At the DFT-r2SCAN level, dysprosium vanadate [I41/a] shows a bulk over shear modulus of 2.43, a longitudinal sound speed of 6.18 km/s, a transverse sound speed of 3.19 km/s, a mean sound speed of 3.57 km/s, a Debye temperature of 467 K and a minimum lattice thermal conductivity of 1.4 W/(m K).
According to r2SCAN+rVV10, Ba3 Bi4 [Fdd2] has a bulk over shear modulus of 2.27, a longitudinal sound speed of 2.48 km/s, a transverse sound speed of 1.31 km/s, a mean sound speed of 1.46 km/s, a Debye temperature of 126 K and a minimum lattice thermal conductivity of 0.24 W/(m K).
At the r2SCAN+rVV10 level, magnesium gallium selenide [P-42m] shows a bulk over shear modulus of 2.04, a longitudinal sound speed of 4.05 km/s, a transverse sound speed of 2.20 km/s, a mean sound speed of 2.46 km/s, a Debye temperature of 250 K and a minimum lattice thermal conductivity of 0.55 W/(m K).
At the DFT-r2SCAN level, Pd2 Sr1 Ti1 [P4/mmm] (remark: metallic, and in good metals electrons carry most of the heat) shows a bulk over shear modulus of 2.69, a longitudinal sound speed of 4.20 km/s, a transverse sound speed of 2.10 km/s, a mean sound speed of 2.35 km/s, a Debye temperature of 258 K and a minimum lattice thermal conductivity of 0.63 W/(m K).
Experiment gives MgGeO3 (ilmenite structure, R-3) a longitudinal speed of sound of 7.97 km/s (polycrystal) and a transverse speed of sound of 4.21 km/s (polycrystal). At the DFT-r2SCAN level, post-perovskite magnesium metagermanate shows a bulk over shear modulus of 2.49, a longitudinal sound speed of 7.41 km/s, a transverse sound speed of 3.79 km/s, a mean sound speed of 4.25 km/s, a Debye temperature of 605 K and a minimum lattice thermal conductivity of 1.9 W/(m K).
At the DFT-r2SCAN level, Ag1 La4 Pd1 [P4/mcc] (remark: metallic, and in good metals electrons carry most of the heat) shows a bulk over shear modulus of 3.91, a longitudinal sound speed of 2.88 km/s, a transverse sound speed of 1.26 km/s, a mean sound speed of 1.42 km/s, a Debye temperature of 135 K and a minimum lattice thermal conductivity of 0.31 W/(m K).
At the DFT-r2SCAN level, Fe2 Sb1 Se3 [Pm] (remark: metallic, and in good metals electrons carry most of the heat) shows a bulk over shear modulus of 1.41, a longitudinal sound speed of 3.94 km/s, a transverse sound speed of 2.38 km/s, a mean sound speed of 2.63 km/s, a Debye temperature of 287 K and a minimum lattice thermal conductivity of 0.65 W/(m K).
At the r2SCAN+rVV10 level, C16H10Cu3N7S3 [P1] shows a bulk over shear modulus of 2.23, a longitudinal sound speed of 3.55 km/s, a transverse sound speed of 1.88 km/s, a mean sound speed of 2.10 km/s, a Debye temperature of 273 K and a minimum lattice thermal conductivity of 0.78 W/(m K).
According to DFT-r2SCAN, Cu3 Mn3 S8 [R-3m] (remark: metallic, and in good metals electrons carry most of the heat) has a bulk over shear modulus of 2.51, a longitudinal sound speed of 5.51 km/s, a transverse sound speed of 2.81 km/s, a mean sound speed of 3.15 km/s, a Debye temperature of 366 K and a minimum lattice thermal conductivity of 0.94 W/(m K).
At the r2SCAN+rVV10 level, Bi2 Ca1 Rh1 [P4/nmm] (remark: metallic, and in good metals electrons carry most of the heat) shows a bulk over shear modulus of 2.02, a longitudinal sound speed of 3.11 km/s, a transverse sound speed of 1.70 km/s, a mean sound speed of 1.89 km/s, a Debye temperature of 192 K and a minimum lattice thermal conductivity of 0.42 W/(m K).
At the r2SCAN+rVV10 level, Bi6 Sn1 Te10 [R-3m] shows a bulk over shear modulus of 1.59, a longitudinal sound speed of 2.76 km/s, a transverse sound speed of 1.61 km/s, a mean sound speed of 1.79 km/s, a Debye temperature of 163 K and a minimum lattice thermal conductivity of 0.31 W/(m K).
At the r2SCAN+U level, Ba2 Co2 F11 [P32] shows a bulk over shear modulus of 1.01, a longitudinal sound speed of 2.82 km/s, a transverse sound speed of 1.84 km/s, a mean sound speed of 2.02 km/s, a Debye temperature of 242 K and a minimum lattice thermal conductivity of 0.58 W/(m K).
At the DFT-r2SCAN level, Ga3 Ge2 Ir1 Zr3 [P-62m] (remark: metallic, and in good metals electrons carry most of the heat) shows a bulk over shear modulus of 5.62, a longitudinal sound speed of 4.43 km/s, a transverse sound speed of 1.68 km/s, a mean sound speed of 1.91 km/s, a Debye temperature of 219 K and a minimum lattice thermal conductivity of 0.65 W/(m K).
At the DFT-r2SCAN level, Mg1 Sr3 [P4/mmm] (remark: metallic, and in good metals electrons carry most of the heat) shows a bulk over shear modulus of 1.69, a longitudinal sound speed of 3.23 km/s, a transverse sound speed of 1.86 km/s, a mean sound speed of 2.07 km/s, a Debye temperature of 171 K and a minimum lattice thermal conductivity of 0.30 W/(m K).
According to DFT-r2SCAN, B12 Mg1 Si2 [Pnma] has a bulk over shear modulus of 1.15, a longitudinal sound speed of 12.3 km/s, a transverse sound speed of 7.77 km/s, a mean sound speed of 8.55 km/s, a Debye temperature of 1206 K and a minimum lattice thermal conductivity of 3.5 W/(m K).
At the r2SCAN+rVV10 level, Cr1 Se6 Ti2 [C2/m] (remark: metallic, and in good metals electrons carry most of the heat) shows a bulk over shear modulus of 2.22, a longitudinal sound speed of 3.34 km/s, a transverse sound speed of 1.77 km/s, a mean sound speed of 1.98 km/s, a Debye temperature of 210 K and a minimum lattice thermal conductivity of 0.49 W/(m K).